First-principles data

## adsorbate-free Mo(110), C atom (in C6H5S; bonded to H and 2 C, and to Mo of the surface; C-C 1.43 to 1.46 Å, C-surface Mo 2.23 Å; one of 2 alike) of reacted PhSH (split into C6H5S (on Mo) and H (on Mo)), surface concentration Γ = 0.89 nm⁻²
r2SCAN on r2SCAN+rVV10 geometries results
remark: other products may be lower
Bader charge of C (ground state): -0.14 e
Bader charge of C (with the core hole, counting its charge): -1.29 e
adsorbate's gain of Bader electrons with the core hole (which overstates the charge transfer): 0.87

## gaseous bis(tert-butylimido)bis(dimethylamido)tungsten (W(NtBu)2(NMe2)2), C atom (bonded to 3 H and C; one of 6 alike), isolated gas-phase molecule
r2SCAN on r2SCAN+rVV10 geometries results
Bader charge of C (ground state): 0.03 e
Bader charge of C (with the core hole, counting its charge): -1.08 e

## clean RuAl(110) surface, C atom (bonded to H, 2 C and Ru; C-C 1.42 to 1.43 Å, C-Ru 2.22 Å; one of 3 alike) of intact adsorbed Ru(EtCp)2, surface concentration Γ = 1.00 nm⁻²
r2SCAN on r2SCAN+rVV10 geometries results
remark: partly dissociated, with a bond stretched by over 18%; at best metastable, as a reacted form is lower; a charge-transfer final state, so the main line may lie higher
Bader charge of C (with the core hole, counting its charge): -1.23 e
adsorbate's gain of Bader electrons with the core hole (which overstates the charge transfer): 0.90

## adsorbate-free Ru(0001), C atom (bonded to 3 H and N; one of 8 alike) of intact adsorbed Zr(NMe2)4, surface concentration Γ = 0.99 nm⁻²
r2SCAN on r2SCAN+rVV10 geometries results
Bader charge of C (ground state): 0.29 e
Bader charge of C (with the core hole, counting its charge): -0.80 e
adsorbate's gain of Bader electrons with the core hole (which overstates the charge transfer): 0.60
range of the initial-state C 1s shifts over the like atoms (highest less lowest): 0.53 eV

## 4H-SiC (P63mc), Nb on Si's site, 4H polytype, charge +1, on the Si site with 4 C at 1.88 to 1.89 Å, atom: C with 4 Si at 1.90 to 1.93 Å, 3.0 Å from the defect
DFT-r2SCAN results
Bader charge of C (ground state): -2.72 e
change in the Bader charge of C (from the perfect crystal): 0.01 e

## gaseous (3-dimethylaminopropyl)dimethylindium (InMe2(dmp)), C atom (bonded to 2 H, C and In), isolated gas-phase molecule
r2SCAN on r2SCAN+rVV10 geometries results
Bader charge of C (ground state): -0.30 e
Bader charge of C (with the core hole, counting its charge): -1.10 e

## amorphous Al2O3 with 7.2 OH groups/nm², C atom (in C2H5Zn; bonded to 2 H, C and Zn) of reacted ZnEt2 (split into C2H5Zn (on O) and C2H5 (on Al)), surface concentration Γ = 0.45 nm⁻²
r2SCAN on r2SCAN+rVV10 geometries results
remark: one small patch, and a learned potential made the glass; the surface is metastable, as it has a lower form; other products may be lower
Bader charge of C (ground state): -0.27 e
Bader charge of C (with the core hole, counting its charge): -1.13 e
adsorbate's gain of Bader electrons with the core hole (which overstates the charge transfer): 0.17

## hydroxylated (-111) face of monoclinic-phase HfO2 bearing 2.3 terminal and 2.3 bridging OH groups per square nanometer, C atom (bonded to 3 H and N; one of 10 alike) of intact adsorbed Ta(NMe2)5, surface concentration Γ = 0.76 nm⁻²
r2SCAN on r2SCAN+rVV10 geometries results
remark: at best metastable, as a reacted form is lower
Bader charge of C (ground state): 0.43 e
Bader charge of C (with the core hole, counting its charge): -0.76 e
adsorbate's gain of Bader electrons with the core hole (which overstates the charge transfer): 0.12
range of the initial-state C 1s shifts over the like atoms (highest less lowest): 0.44 eV

## (101) face of alpha-cristobalite SiO2 carrying 4.9 hydroxyls per square nanometre as single silanols, C atom (in a molecule with no bond to the surface; bonded to H, O and C) of intact adsorbed butanal, surface concentration Γ = 0.61 nm⁻²
r2SCAN on r2SCAN+rVV10 geometries results
remark: at best metastable, as a reacted form is lower; less sure, as electrons probably drifted into a level that the hole pulls down
Bader charge of C (with the core hole, counting its charge): -0.03 e
adsorbate's gain of Bader electrons with the core hole (which overstates the charge transfer): 0.14

## clean Si(100)-p(2×2) with buckled dimers, C atom (in CH3; bonded to 3 H, and to Si of the surface) of reacted ZnMe2 (split into CH3Zn (on Si) and CH3 (on Si)), surface concentration Γ = 0.85 nm⁻²
r2SCAN on r2SCAN+rVV10 geometries results
remark: other products may be lower
Bader charge of C (ground state): -0.77 e
Bader charge of C (with the core hole, counting its charge): -1.36 e
adsorbate's gain of Bader electrons with the core hole (which overstates the charge transfer): 0.23

## pristine surface of amorphous InGaZnO4, C atom (bonded to 3 H and N; one of 10 alike) of intact adsorbed Ta(NMe2)5, surface concentration Γ = 0.86 nm⁻²
r2SCAN on r2SCAN+rVV10 geometries results
remark: one small patch, and a learned potential made the glass; partly dissociated, with a bond stretched by over 18%; at best metastable, as a reacted form is lower; a bond of the surface opens
Bader charge of C (ground state): 0.36 e
Bader charge of C (with the core hole, counting its charge): -0.75 e
adsorbate's gain of Bader electrons with the core hole (which overstates the charge transfer): 0.14
range of the initial-state C 1s shifts over the like atoms (highest less lowest): 0.54 eV

## β-Si3N4(0001) (6.0 NH2/nm², 6.0 NH/nm²), C atom (bonded to 3 H and C; one of 8 alike) of intact adsorbed Ti(OiPr)4, surface concentration Γ = 0.67 nm⁻²
r2SCAN on r2SCAN+rVV10 geometries results
Bader charge of C (ground state): -0.02 e
Bader charge of C (with the core hole, counting its charge): -1.10 e
adsorbate's gain of Bader electrons with the core hole (which overstates the charge transfer): 0.08
range of the initial-state C 1s shifts over the like atoms (highest less lowest): 0.43 eV

## gaseous bis(acetylacetonato)platinum (Pt(acac)2), C atom (bonded to H and 2 C; one of 2 alike), isolated gas-phase molecule
r2SCAN on r2SCAN+rVV10 geometries results
Bader charge of C (ground state): 0.05 e
Bader charge of C (with the core hole, counting its charge): -1.27 e

## clean β-Ga2O3(010) surface, C atom (in C2H3O2; bonded to 2 O and C) of reacted acetic acid (split into C2H3O2 (on Ga) and H (on O)), surface concentration Γ = 0.73 nm⁻²
r2SCAN on r2SCAN+rVV10 geometries results
remark: the surface is metastable, as it has a lower form; other products may be lower
Bader charge of C (ground state): 1.63 e

## gaseous triphenylbismuth (BiPh3), C atom (bonded to H and 2 C; the 2nd highest in binding energy of 3 such; one of 6 alike), isolated gas-phase molecule
r2SCAN on r2SCAN+rVV10 geometries results
Bader charge of C (ground state): -0.05 e
Bader charge of C (with the core hole, counting its charge): -1.24 e

## gaseous tricarbonyl(2,3-dimethylbutadiene)ruthenium (Ru(dmbd)(CO)3), C atom (bonded to 2 H, C and Ru; one of 2 alike), isolated gas-phase molecule
r2SCAN on r2SCAN+rVV10 geometries results
Bader charge of C (ground state): -0.20 e
Bader charge of C (with the core hole, counting its charge): -1.19 e